Calculated properties

[r2SCAN] Ga-Zn-O in the amorphous phase (Ga:Zn at. ratio 2:1), O atom (bonded to 2 Ga and 1 Zn; 3.70 Å from the defect) at an O vacancy (charge 0; the missing O was bonded to 3 Ga; nearest metals Ga at 1.4 Å, Ga at 2.2 Å, Ga at 2.8 Å, Zn at 3.3 Å and Ga at 3.3 Å) (remark: such values missed their lab check; a learned potential made the glass): ¹⁷O quadrupole coupling constant (C_Q) = 5.75 MHz, quadrupolar asymmetry = 0.16
[HSE06 on r²SCAN geometries] In-Ga-O in the amorphous phase (In:Ga at. ratio 2:1), O atom (bonded to 2 In and 2 Ga at 1.90 to 2.22 Å), pristine, quenched model 4 (remark: such values missed their lab check; a learned potential made the glass): ¹⁷O quadrupole coupling constant (C_Q) = 1.46 MHz
[r2SCAN] amorphous 3:2:1 indium-gallium-zinc oxide, O atom (bonded to 3 In and 1 Ga; 2.90 Å from the defect) at interstitial H (charge -1; as H on metal; nearest metals In at 1.8 Å, Ga at 1.9 Å, Ga at 2.3 Å, In at 2.6 Å and Ga at 3.7 Å) (remark: such values missed their lab check; a learned potential made the glass; usually not the lowest form at this charge; includes a lasting rearrangement of the glass): ¹⁷O quadrupole coupling constant (C_Q) = 3.24 MHz, quadrupolar asymmetry = 0.63
[HSE06 on r²SCAN geometries] In-Zn-O in the amorphous phase (In:Zn at. ratio 5:1), O atom (bonded to 2 In and 2 Zn; 3.19 Å from the defect) at an O vacancy (charge 0; the missing O was bonded to 2 In and 1 Zn; nearest metals Zn at 1.7 Å, In at 2.1 Å, In at 2.5 Å, Zn at 2.7 Å and In at 3.0 Å) (remark: such values missed their lab check; a learned potential made the glass; it may ionize in a larger cell): ¹⁷O quadrupole coupling constant (C_Q) = -3.35 MHz
[r2SCAN] amorphous InGaZnO4 generated with a cooling rate of 3 K/ps, O atom (bonded to 2 In, 1 Ga and 1 Zn; 3.40 Å from the defect) at interstitial H (charge +1; as a hydroxyl; nearest metals In at 2.6 Å, In at 2.6 Å, In at 2.6 Å, Zn at 2.7 Å and Zn at 3.0 Å) (remark: such values missed their lab check; a learned potential made the glass): ¹⁷O quadrupole coupling constant (C_Q) = -2.47 MHz, quadrupolar asymmetry = 0.21
[r2SCAN] Ga-Zn-O in the amorphous phase (Ga:Zn at. ratio 1:1), O atom (bonded to 1 Ga and 2 Zn; 3.32 Å from the defect) at an O vacancy holding one H (charge -1; as H on metal; the missing O was bonded to 1 Ga and 3 Zn; nearest metals Ga at 1.8 Å, Zn at 2.6 Å, Zn at 2.6 Å, Zn at 2.7 Å and Ga at 2.8 Å) (remark: such values missed their lab check; a learned potential made the glass; metals trap two of the electrons; includes a lasting rearrangement of the glass): ¹⁷O quadrupole coupling constant (C_Q) = 4.90 MHz, quadrupolar asymmetry = 0.43
[r2SCAN] amorphous 1:4:1 indium-gallium-zinc oxide, O atom (bonded to 1 In and 2 Ga at 1.86 to 2.13 Å), pristine, quenched model 8 (remark: such values missed their lab check; a learned potential made the glass): ¹⁷O quadrupole coupling constant (C_Q) = 5.80 MHz, quadrupolar asymmetry = 0.48
[r2SCAN] In-Ga-O in the amorphous phase (In:Ga at. ratio 1:5), O atom (bonded to 1 In and 2 Ga; 3.84 Å from the defect) at interstitial H (charge -1; as a hydroxyl; nearest metals Ga at 2.4 Å, Ga at 2.7 Å, In at 2.7 Å, Ga at 2.8 Å and In at 3.2 Å) (remark: such values missed their lab check; a learned potential made the glass; it may ionize in a larger cell; metals trap two of the electrons, and in HSE06 such forms are almost never as stable as charge +1): ¹⁷O quadrupole coupling constant (C_Q) = 4.56 MHz, quadrupolar asymmetry = 0.51
[HSE06 on r²SCAN geometries] Ga-Zn-O in the amorphous phase (Ga:Zn at. ratio 5:1), O atom (bonded to 2 Ga and 1 Zn at 1.82 to 1.95 Å) (the lower in coupling of 2 such), pristine, quenched model 8 (remark: such values missed their lab check; a learned potential made the glass): ¹⁷O quadrupole coupling constant (C_Q) = 5.45 MHz
[r2SCAN] amorphous In-Zn oxide (In:Zn = 2:1), O atom (bonded to 2 In and 2 Zn; 3.40 Å from the defect) at interstitial H (charge -1; as a hydroxyl; nearest metals Zn at 2.4 Å, In at 2.8 Å, In at 2.9 Å, In at 3.0 Å and In at 3.1 Å) (remark: such values missed their lab check; a learned potential made the glass; metals trap two of the electrons, and in HSE06 such forms are almost never as stable as charge +1): ¹⁷O quadrupole coupling constant (C_Q) = 3.22 MHz, quadrupolar asymmetry = 0.87
[r2SCAN] amorphous In-Ga-Zn oxide (In:Ga:Zn = 2:1:3), O atom (bonded to 2 In and 2 Zn at 1.97 to 2.19 Å), defect-free, quenched sample 6 (remark: such values missed their lab check; a learned potential made the glass): ¹⁷O quadrupole coupling constant (C_Q) = 3.73 MHz, quadrupolar asymmetry = 0.53
[HSE06 on r²SCAN geometries] amorphous 2:3:1 indium-gallium-zinc oxide, O atom (bonded to 2 In and 1 Ga at 1.86 to 2.14 Å), pristine, quenched model 6 (remark: such values missed their lab check; a learned potential made the glass): ¹⁷O quadrupole coupling constant (C_Q) = 5.35 MHz